{"compound": "ZnTe", "space_group": "F-43m", "system": "Al on Zn's site next to N on Te's site, charge 0, C3v symmetry, atom: the defect's Al, with 1 N, 3 Te and 3 Zn as neighbours", "method": "DFT-r2SCAN", "remark": "further local modes may be missing", "single-atom (Einstein) wavenumber (stiffest axis, with all other atoms held) [cm-1]": 397, "single-atom (Einstein) wavenumber (middle axis, with all other atoms held) [cm-1]": 249, "single-atom (Einstein) wavenumber (softest axis, with all other atoms held) [cm-1]": 249}
{"compound": "zinc-blende Si0.5Ge0.5", "system": "(P_Ge–P_Si) defect complex, an ordered alloy, charge +1, C3v symmetry, atom: the defect's P nearest to Ge, with 3 Ge and 1 P as neighbours", "method": "DFT-r2SCAN", "single-atom (Einstein) wavenumber (stiffest axis, with all other atoms held) [cm-1]": 317, "single-atom (Einstein) wavenumber (middle axis, with all other atoms held) [cm-1]": 317, "single-atom (Einstein) wavenumber (softest axis, with all other atoms held) [cm-1]": 211}